First-principles data

Formula & Space group & System & Theory & Remark & Result \\
\hline
TiAg8 & I4/mmm & - & hybrid DFT (HSE06) & doubtful: the cell isn't fully relaxed & net magnetic moment 0.24 μB per atom \\
KBiF6 & R-3 & - & BLYP+U & without LO-TO splitting & highest zone-center phonon frequency 495 cm⁻¹ \\
Ti2IrSi2 & #127 & - & WC & - & density of states within about 0.2 eV of the Fermi level 0.529 states/eV per atom \\
BaSnF6 & #225 & - & evGW@r2SCAN & - & calculated smallest direct gap 11.88 eV \\
MnGa4 & #229 & strained +1.5% in shear between [110] and [001] & DFT (LDA) & not the ground state & net magnetic moment 0.08 μB per atom \\
SnCdSeTe & #160 & - & DFT (LDA) & doubtful: it includes the strain energy of another functional's geometry & formation energy -0.34 eV per atom \\
AuPd2CuSn2 & P3m1 & +1% uniaxial strain along [1-100] & HSE12 & - & density of states within about 0.2 eV of the Fermi level 0.227 states/eV per atom; energy relative to the unstrained cell 0.011 meV/atom; uniaxial stress, positive in tension 0.071 GPa \\
Y5AgSe8 & #82 & - & DFT (r2SCAN) & - & onset of strong absorption (10 per μm) 2.570 eV; reflectance at 589 nm 31.22 %; refractive index at 589 nm 3.531; extinction coefficient at 589 nm 0.058; refractive index at 193 nm 1.876; extinction coefficient at 193 nm 1.928 \\
SrIr2B2 & Fddd & +4.5% biaxial strain in the (001) plane & DFT (LDA) & - & density of states within about 0.2 eV of the Fermi level 0.268 states/eV per atom \\
Hg2SnSiP4 & #82 & - & PET-OMAD-S+D3(BJ) (machine-learned potential) & - & volume 22.2 Å³ per atom \\
C5Ge4Si7 & #6 & - & GFN1-xTB (tight binding) & - & volume 15.5 Å³ per atom \\
Mg4RuAu3 & P4/mmm & - & BEEF-vdW & - & formation energy -0.39 eV per atom \\